Q: What does DFT-HSE06 give for BaAgSeBr [R-3m]?
A: The calculated monolayer bandgap E_g is 2.58 eV.

Q: What does DFT-r2SCAN give for the (010) surface of Zn2VO3(PO4) [Cm] (ending in Zn over O)?
A: The outward relaxation of surface Zn atoms relative to the slab center is -0.35 Å.

Q: What does r2SCAN with HSE06 band edges give for a zinc monovacancy in RbZn4(BO3)3 [P2/c] (at (x, y, z) = (0.49, 0.15, 0.12), Wyckoff 4g) (remark: further charges may be stable)?
A: The photoluminescence linewidth at 300 K for recombination of a conduction-band electron with the defect in charge state -1 is 0.79 eV.

Task: estimate the r2SCAN with HSE06 band edges result for an oxygen monovacancy in LiNbO3-type LiTaO3 (remark: further charges may be stable).
Answer: number of unpaired electrons (q = +2) 0.00, number of unpaired electrons (q = +1) 1 and number of unpaired electrons (q = 0) 0.00